Simulation summary

Al2MoO9Sr3 in P-3m1, trigonal, neutral O-site vacancy (next to 1 Al and 1 Mo), 45 atoms/cell / r²SCAN / total spin magnetic moment of the cell: 2 μB
CsAgTeS3 in P21/c, Sb substituting for S (site 3 of 3), 1 in 12 / TASK / total spin magnetic moment of the cell: 0.997 μB / maximum atom-resolved spin moment: 0.286 μB
Fe3LiO12Sr4 in Im-3m, cubic, neutral O self-interstitial, 40 atoms/cell / r²SCAN (remark: doubtful) / total spin magnetic moment of the cell: 20.39 μB
beta-distrontium silicate in P2_1/c, monoclinic, Ir substituting for Si, 1 of 4 replaced / LDA / total spin magnetic moment of the cell: 3 μB / maximum atom-resolved spin moment: 1.568 μB
LiNbO2 in P63/mmc, Pt substituting for Nb, 1 in 8 / r2SCAN-L / total spin magnetic moment of the cell: 0.999 μB / maximum atom-resolved spin moment: 0.146 μB
Al5As6Ga in P-4m2, tetragonal, Ge substituting for Ga, 1 of 4 replaced / RS-DDH (remark: doubtful) / total spin magnetic moment of the cell: 0.500 μB / maximum atom-resolved spin moment: 0.083 μB
wurtzite zinc(II) sulfide, Ir substituting for Zn, 1 of 18 replaced / r²SCAN / total spin magnetic moment of the cell: 3 μB / maximum atom-resolved spin moment: 1.550 μB
LuCuO2 in P63/mmc, Sr substituting for Lu, 1 in 8 / r2SCAN+D3(BJ)-ATM / total spin magnetic moment of the cell: 1 μB / maximum atom-resolved spin moment: 0.121 μB
O5TaV in Pnma, orthorhombic, Ru substituting for Ta, 1 of 4 replaced / r²SCAN / total spin magnetic moment of the cell: 3.003 μB / maximum atom-resolved spin moment: 1.868 μB
t-zirconium oxide, Ag substituting for Zr, 1 of 8 replaced / PBEsol / total spin magnetic moment of the cell: 1 μB / maximum atom-resolved spin moment: 0.274 μB
tantalum(V) oxide in Cmmm, orthorhombic, Y substituting for Ta, 1 of 8 replaced / TM (remark: doubtful: the moment doesn't fit the electron count, so bands are partly filled on this k-mesh) / total spin magnetic moment of the cell: 1.702 μB / maximum atom-resolved spin moment: 0.228 μB
copper(II) tantalate in Imm2, orthorhombic, Ag substituting for Cu, 1 of 4 replaced / N12 (remark: doubtful: the moment doesn't fit the electron count, so bands are partly filled on this k-mesh) / total spin magnetic moment of the cell: 1.021 μB / maximum atom-resolved spin moment: 0.504 μB
Ga2S2Te in I4_1md, tetragonal, Cl substituting for Te, 1 of 6 replaced / LDA (remark: doubtful) / total spin magnetic moment of the cell: 0.000 μB / maximum atom-resolved spin moment: 0.000 μB
Gd2SiO5 in P21/c, Sb substituting for Si, 1 in 4 / PBEsol / total spin magnetic moment of the cell: 57 μB / maximum atom-resolved spin moment: 6.866 μB
Cl5Cs2In in I4mm, tetragonal, neutral Cl-site vacancy (1-fold site), 32 atoms/cell / PBEsol / total spin magnetic moment of the cell: 0.997 μB / maximum atom-resolved spin moment: 0.315 μB
Ga2In2N5Sc in R3m, rhombohedral, Cd substituting for Ga (site 1 of 2), 1 of 6 replaced / PBEsol (remark: doubtful: the moment doesn't fit the electron count, so bands are partly filled on this k-mesh) / total spin magnetic moment of the cell: 0.673 μB / maximum atom-resolved spin moment: 0.188 μB
Ga4AlSb5 in Cm, neutral Ga vacancy (site 3 of 4), 30-atom cell / LDA / total spin magnetic moment of the cell: 0.948 μB / maximum atom-resolved spin moment: 0.081 μB
zinc metagermanate ilmenite, W substituting for Zn, 1 of 8 replaced / r2SCAN+D3(BJ) (remark: doubtful: the moment doesn't fit the electron count, so bands are partly filled on this k-mesh) / total spin magnetic moment of the cell: 2.964 μB / maximum atom-resolved spin moment: 1.680 μB
NiO4U in Imma, orthorhombic, neutral Ni-site vacancy, 24 atoms/cell / r²SCAN (remark: doubtful: the moment doesn't fit the electron count, so bands are partly filled on this k-mesh) / total spin magnetic moment of the cell: 4.137 μB / maximum atom-resolved spin moment: 1.616 μB
3R-CuLaO2, Cd substituting for La, 1 of 8 replaced / PBEsol / total spin magnetic moment of the cell: 0.992 μB / maximum atom-resolved spin moment: 0.089 μB
HP-clinoenstatite magnesium metasilicate, Ga substituting for Mg (site 1 of 2), 1 of 12 replaced / LDA / total spin magnetic moment of the cell: 0.982 μB / maximum atom-resolved spin moment: 0.430 μB
low-temperature orthorhombic La2NiO4, Ba substituting for La, 25% Ba doping / vdW-DF2 / total spin magnetic moment of the cell: 2.944 μB / maximum atom-resolved spin moment: 1.307 μB
Mg2FeO4 in I41/amd, Co substituting for Mg, 1 in 8 / N12-SX / total spin magnetic moment of the cell: 17 μB / maximum atom-resolved spin moment: 3.597 μB
TaCo2 in Fd-3m, Hf substituting for Ta, 1 in 8 / LDA (remark: doubtful) / total spin magnetic moment of the cell: 4.22 μB
Hf2TiSe6, V substituting for Ti in a sheet, 1 in 4 / r²SCAN (remark: doubtful: the moment doesn't fit the electron count, so bands are partly filled on this k-mesh) / total spin magnetic moment of the cell: 1.295 μB / maximum atom-resolved spin moment: 1.499 μB
GeO8SiSn2 in C2, monoclinic, Sb substituting for Sn, 1 of 4 replaced / PBEsol / total spin magnetic moment of the cell: 1 μB / maximum atom-resolved spin moment: 0.192 μB
chalcopyrite silver aluminum diselenide in I-42d, tetragonal, vanadium substituting for Ag, 10% V doping / PBEsol / total spin magnetic moment of the cell: 3.926 μB / maximum atom-resolved spin moment: 2.776 μB
SrCuO6I in P312, neutral I interstitial, 27-atom cell / PBEsol (remark: doubtful: two programs disagree under PBEsol) / total spin magnetic moment of the cell: 3 μB / maximum atom-resolved spin moment: 0.606 μB
CuNiRu2 in P4/mmm, tetragonal, Fe substituting for Cu, 1 of 9 replaced / MS-B86bl (remark: doubtful) / total spin magnetic moment of the cell: 2.064 μB
M-YTaO4 in C2/c, H substituting for O (3-fold site), 1 in 16 / r²SCAN / total spin magnetic moment of the cell: 1 μB
F6Na2U in P-3, trigonal, Pb substituting for Na (site 1 of 3), 1 of 8 replaced / PBEsol / total spin magnetic moment of the cell: 9 μB / maximum atom-resolved spin moment: 1.928 μB
DyGa4Ti2 in I4/mmm, tetragonal, neutral Ti-site vacancy, 28 atoms/cell / PBEsol (remark: doubtful) / total spin magnetic moment of the cell: 19.08 μB